Hf3Zr3MnInBi (P3, no. 143), (2,2) superlattice by PBEsol+DMFT => largest persistent d-electron local moment in the paramagnet 0.496 μB, maximum equal-time d-shell moment 2.048 μB, mass enhancement factor 1.101
CaRhSiN (P4/nmm, no. 129) by PBEsol+DMFT => largest persistent d-electron local moment in the paramagnet 0.027 μB, maximum equal-time d-shell moment 1.061 μB, mass enhancement factor 1.034
Zr2V3W (R-3m, no. 166) by PBEsol+DMFT => largest persistent d-electron local moment in the paramagnet 0.329 μB, maximum equal-time d-shell moment 1.925 μB, mass enhancement factor 1.223
bcc palladium by PBEsol+DMFT => largest persistent d-electron local moment in the paramagnet 0.093 μB, maximum equal-time d-shell moment 0.728 μB, mass enhancement factor 1.219